| compound | space group | functional | modulus of rigidity (G) [GPa] | E-modulus [GPa] |
|---|---|---|---|---|
| TaGaAl2 | No. 139 | DFT (r2SCAN) | 110 | 264 |
| Mn2GeO4 | No. 55 | r2SCAN+U | 73 | 194 |